Calculated properties

La2Zn5Al (Amm2)
functional: r2SCAN+rVV10
elastic shear modulus: 44 GPa
elastic modulus: 109 GPa

Ga4GeSb2Se(100) surface (I-4), slab: large
functional: the study of adsorption in HSE06 (starting from r2SCAN+rVV10's structures)
adsorption energy E_ads of CO calculated with the HSE06 hybrid functional: -0.35 eV

SrLaScO4(100) surface (Cmc21)
functional: DFT (r2SCAN)
surface energy per unit area: 0.99 J/m²

ZrNiGe2 (Pbam)
functional: DFT (r2SCAN)
V/N: 15.6 Å³/atom

sodium indate (NaInO2) (R-3m)
functional: DFT (r2SCAN)
V/N: 12.4 Å³/atom

RbBi3O4I2 (Amm2)
functional: DFT (r2SCAN)
remark: no self-trapped carrier was found
self-trapping energy of the electron polaron: 0.00 eV
self-trapping energy EST of an electron polaron on a metal or metalloid atom: 0.00 eV

PuFeAl4 (Pmma)
functional: DFT (r2SCAN)
largest atomic magnetic moment: 4.83 Bohr magnetons
magnetisation μ0M: 0.00 T
absolute DOS spin polarization at EF: 0.00 %
energy of the lowest non-ferromagnetic order relative to the ferromagnetic state: -32 meV per magnetic atom

Ba8Bi15PO48 (P312), gap: HSE06, wavelength: 589, thickness: 500
functional: an independent-particle absorption spectrum with spin-orbit coupling (r2SCAN, with HSE06's shift)
theoretical absorption onset relative to the band gap with spin–orbit coupling: 0.81 eV
index of refraction at λ = 589 nm with spin–orbit interaction: 2.09
Δn (589 nm, with SOC): 0.095

Sr24Hf3MoO32 (P4/mmm)
functional: DFT (r2SCAN)
elastic shear modulus: 58 GPa
elastic modulus: 145 GPa

SrSn3 (R-3m)
functional: DFT (r2SCAN)
ρ: 6.21 g/cm³
energy relative to competing phases: 63 meV/atom
E_coh: 3.28 eV per atom
density of states at the Fermi level: 0.41 per eV per atom

Ca3ZnMnO6 (R-3c)
functional: r2SCAN+rVV10
ρ: 4.46 g/cm³
energy relative to competing phases: -6 meV/atom
E_coh: 5.36 eV per atom

ThAl12 (I4/mmm)
functional: DFT (r2SCAN)
V/N: 17.4 Å³/atom

GdCuSb2(102) surface (P4/nmm)
functional: DFT (r2SCAN)
surface energy per unit area: 0.74 J/m²

Ti2VC3 (Pnma)
functional: DFT (r2SCAN)
V/N: 9.7 Å³/atom

In2Te3 (P-3m1)
functional: r2SCAN+rVV10
energy barrier for interlayer sliding: 4.59 meV/Å²

Ag3TeS (P-1)
functional: DFT (r2SCAN)
V/N: 23.0 Å³/atom